crystal  symmetry  case  method  electron band mass [m0]
Cu2Ga4S6IBr  P1  3 GPa  DFT-PBEsol  0.22
Hf2Zr2S7Se  P3m1  -1% [0001] uniaxial strain  rev-vdW-DF2  0.62
SnC2N2S2  P-1  -  LAK  1.29
Pb2ScBiO6  R-3  -  TPSS  0.57